{"formula": "Sn2PtS2Se4", "sg": "Cm", "case": "sheet, 2 layers", "xc": "DFT (LDA)", "remark": "doubtful", "valence band maximum below the vacuum level [eV]": 5.86}